First-principles data

| formula | symmetry | system | method | remark | result |
|---|---|---|---|---|---|
| Si-I | - | Pt–In defect pair (Pt_{Si}–In_{Si}), net spin 0 μB at charge +1 and 1 μB at charge 0 | r2SCAN + one-dimensional multiphonon theory with HSE06 coupling | such values missed their lab check badly, and real capture can be far faster | direct non-radiative multiphonon capture cross-section for holes at 300 K, defect initially in charge state 0 1.2e-15 cm² |
| α-Al2O3 | - | Te substituting for O (Te_{O}), net spin 1 μB at charge +3 and 0 μB at charge +2, in a metastable form at charge +2 | r2SCAN | one charge is never the lowest (negative U); such energies were too low in their lab check | classical (Franck-Condon) emission energy for radiative electron capture at charge +3 2.85 eV; vertical electron photoionization energy of the defect in charge state +2 5.78 eV; vertical photoluminescence energy for hole capture at charge +2 1.37 eV; E_abs for hole photoemission to the valence band from q = +3 (vertical) 4.30 eV |
| bare monoclinic HfO2(-111) | - | C atom (bonded to H, 2 C and Mg; one of 3 alike) of intact adsorbed MgCp2, coverage 0.76 per nm² | r2SCAN+rVV10 | partly dissociated, with a bond stretched by over 18% | r(C-H) 1.09 angstrom; d_min(C–C) 1.40 angstrom; maximum C–C bond length 1.42 angstrom; r(C-Mg) 2.39 angstrom; perpendicular height above the outermost heavy atom of the adsorbate-free substrate 2.3 angstrom |
| bare Ge(100) slab with p(2×2) dimer buckling | - | N atom (bonded to 3 Si, and to Ge of the surface) of intact adsorbed trisilylamine, coverage 0.78 per nm² | HSE06 ΔSCF on r2SCAN+rVV10 geometries | not checked against measurements; at best metastable, as a reacted form is lower | N 1s chemical shift referenced to the nitrogen atom bonded to 3 Si in the free SiH3(NSi2H6) molecule -0.30 eV |
| amorphous Ga2O3 | - | hydroxyl's O at interstitial H (charge +1) | r2SCAN with a full core hole | such values missed their lab check; a learned potential made the glass; some sites include a lasting rearrangement of the glass | arithmetic mean of the oxygen K-edge onsets of 31 sites (defined at 0.25 Mb, 1 eV spectral broadening, energy axis calibrated with the measured ZnO peak) 534.15 eV; O K-edge XANES onset energy (minimum across 31 sites, 0.25 Mb cross-section criterion, 1 eV broadening, energy scale aligned with the measured ZnO peak) 533.24 eV; onset energy E_onset of the O K absorption edge at 0.25 Mb (largest of 31 site values, 1 eV broadening, calibrated against the measured ZnO peak) 534.66 eV; 1σ spread in the O K-edge onset energy across 31 sites 0.33 eV; arithmetic mean of the oxygen K-edge onsets of the 26 sites whose bonding environment is 2 Ga (defined at 0.25 Mb, 1 eV spectral broadening, energy axis calibrated with the measured ZnO peak) 534.12 eV; arithmetic mean of the oxygen K-edge onsets of the 5 sites whose bonding environment is 3 Ga (defined at 0.25 Mb, 1 eV spectral broadening, energy axis calibrated with the measured ZnO peak) 534.33 eV |
| otherwise bare GaAs(110) | - | reaction Al(CH3)2* → AlCH3* + CH3* (decomposition of an adsorbed fragment; the group's CH3 moves to a surface Ga atom that is bonded to its site, and its Al atom bonds to a surface As atom that is two bonds from its site) at two bonded surface atoms (Ga-CH3 and As-Al(CH3)2), 1.35 nm² cell | r2SCAN+rVV10 | the surface rearranged as it relaxed | r(C-Ga), bond formed, in the product geometry 1.97 angstrom; r(Al-As), bond formed, in the product geometry 2.50 angstrom |
| interstitial H near the interface of amorphous SiO2 on β-Ga2O3(010) | - | 1.6 Å into the amorphous SiO2 from interface 2, bonded to 1 O at charge +1, bonded to 1 Ga at charge -1 | TASK | one site in one model; its depth differs with its charge; the same calculation in HSE06 missed its lab check | charge transition level (CTL) +1/-1 with the β-Ga2O3 VBM set to zero 3.05 eV |
| NTa | #189 | argon trapped by the tantalum vacancy, the lowest of the inequivalent Ta sites, Ar next to 3 N and 1 Ta | PBEsol on rescaled r2SCAN geometries | not checked against measurements; the small cell strains the interstitial, raising its energy; includes the vacancy's move to another kind of site | binding energy of interstitial argon to the vacancy excluding ZPE (positive for attraction) 7.26 eV; zero-point-corrected vacancy binding energy E_bind of interstitial Ar (ZPE from r2SCAN, positive when binding is favorable) 7.29 eV |